Simulation summary

Al(CH3)2Cl adsorbed on Al/Sc-terminated Al3Sc(111) precovered with 8.6 Cl per nm² (1.16 nm² cell) was studied in rev-vdW-DF2 (remark: an adsorbed state may be short-lived), where its Al–C bond length in the adsorbate equals 1.95 angstrom and its Al–Cl bond length in the adsorbate equals 2.13 angstrom.

an Al(CH3)3 adsorbate on Al-terminated Al3Ta(110) bearing 8.6 Cl atoms nm⁻² (supercell area of 1.4 nm²) was studied in rev-vdW-DF2 (remark: the surface itself rearranges; the layer rearranges into a lower form than its reference; the layer has a lower arrangement that the search missed; may include a further rebuilding of the surface), where its Al–C bond length in the adsorbate equals 1.98 angstrom.

Within rev-vdW-DF2, Al(CH3)2 adsorbed on Al-terminated γ-TiAl(110) precovered with 7.3 Br per nm² (1.37 nm² cell) (remark: the surface itself rearranges; the layer rearranges into a lower form than its reference; the layer has a lower arrangement that the search missed; may include a further rebuilding of the surface) is found to have an Al–C bond length in the adsorbate of 1.95 angstrom and a C–H bond length in the adsorbate of 1.10 angstrom.

Within rev-vdW-DF2, Al(C2H5)3 adsorbed on Al-terminated θ-CuAl2(001) precovered with 3.3 (Cp) per nm² (supercell area of 1.83 nm²) is found to have an Al–C bond length in the adsorbate of 2.00 angstrom and a max. C-C bond length (adsorbate) of 1.54 angstrom.